Calculated properties

| formula | symmetry | method | remark | result |
|---|---|---|---|---|
| MgGaBi | F$\bar{4}$3m | mBJ | - | m$_h$* (harmonic average over directions) 0.096 mₑ |
| BaAgBr$_3$ | C2/m | r2SCAN | - | m$_h$* (harmonic average over directions) 1.022 mₑ; highest Gamma-point phonon wavenumber of the calculated cell 155.6 cm^-1 |
| Zn2Cd3SeS4 | Cm | optPBE-vdW | - | m$_h$* (harmonic average over directions) 0.288 mₑ |
| Be$_2$Zn$_3$Se$_3$TeS | Cm | r2SCAN | - | m$_h$* (harmonic average over directions) 0.346 mₑ |
| GeSn4SeTe4 | I4mm | r2SCAN | - | m$_h$* (harmonic average over directions) 0.086 mₑ |
| CuAlSiO$_4$ | Imma | r2SCAN | doubtful | m$_h$* (harmonic average over directions) 2.223 mₑ |
| SrInFeF6 | P3m1 | r²SCAN+rVV10 | - | m$_h$* (harmonic average over directions) 1.965 mₑ; max. atomic spin moment m$_s$ 4.123 μB |
| Cd$_4$Se$_2$STe | Pm | TM | - | m$_h$* (harmonic average over directions) 0.233 mₑ; E$_{mix}$ (ref. Cd$_4$Se$_3$Te and Cd$_4$S$_3$Te, both Pm) 4.407 meV/atom |
| Ba$_3$LaY$_3$O$_9$ | R3 | r²SCAN+D3(BJ) | doubtful | m$_h$* (harmonic average over directions) 1.682 mₑ |
| Mg$_2$SnPbPAs$_3$ | P1 | LAK | - | m$_h$* (harmonic average over directions) 0.208 mₑ |
| IrInS | Pmn2$_1$ | PBEsol | - | m$_h$* (harmonic average over directions) 0.578 mₑ; modulus of rigidity (Hill average) 71.65 GPa; Hill Young's modulus E$_H$ 182.3 GPa; Poisson's ratio ν$_H$ in the Hill approximation 0.272; longitudinal acoustic velocity (polycrystalline average) 4.679 km/s |
| BaCoS$_2$O$_8$ | C2/m | r2SCAN | doubtful | m$_h$* (harmonic average over directions) 6.896 mₑ |
| CaGaAlSe$_4$ | Cmcm | TM | doubtful | m$_h$* (harmonic average over directions) 1.213 mₑ |
| Mg3CdSTe3 | R3m | PBEsol+D3(BJ) | doubtful | m$_h$* (harmonic average over directions) 0.381 mₑ |
| Cd$_3$BiBr$_2$Cl | Pm | TASK | - | m$_h$* (harmonic average over directions) 0.192 mₑ |
| Rb$_3$ScAl$_2$Sb$_3$H$_3$ | R3 | r²SCAN+D3(BJ)-ATM | doubtful | m$_h$* (harmonic average over directions) 1.119 mₑ |